Co₂HfMg (space group Fm3̄m, #225) by r2SCAN meta-GGA -> formation energy -0.15 eV per atom
BiSb₂Y₃ (space group Immm, #71) by r2SCAN+rVV10 (remark: metallic, and in good metals electrons carry most of the heat) -> bulk over shear modulus 1.61, longitudinal sound speed 4.20 km/s, transverse sound speed 2.45 km/s, mean sound speed 2.71 km/s, Debye temperature 260 K, minimum lattice thermal conductivity 0.52 W/(m K)
B₄W₂Zr (space group Immm, #71) by r2SCAN meta-GGA -> formation energy -0.62 eV per atom
As₂Mg₂Y (space group P3̄m1, #164) by r2SCAN meta-GGA -> unscreened plasma energy of free electrons 3.84 eV, least unscreened plasma energy over polarisations 0.85 eV, lowest plasmon 15.01 eV, interband onset 0.66 eV, sunlight absorbed by an opaque piece 61 %, daylight through a 10 nm film 64 %
monazite-type lead selenate by r2SCAN shifted to the HSE06 gap -> refractive index at long wavelengths 1.95, electronic permittivity 3.81, refractive index at 589 nm 1.99, birefringence at long wavelengths 0.037, birefringence at 589 nm 0.037, Abbe number 32 [experiment: refractive index 1.96 (at 589 nm, least principal value)]
Cu₂IrLi₂O₆ (space group C2/m, #12) by r2SCAN+U -> volume 10.3 Å³ per atom
Au₈Cu₄Sr (space group I4/mmm, #139) by r2SCAN meta-GGA -> reflectance (450 nm) 51 %, reflectance (550 nm) 61 %, reflectance (633 nm) 70 %, reflectance (650 nm) 72 %
BaBi₂Sr₂ (space group P3̄m1, #164) by r2SCAN+rVV10 -> hole mass (in the ab plane) 2.4 m_e, hole mass (along c) 0.27 m_e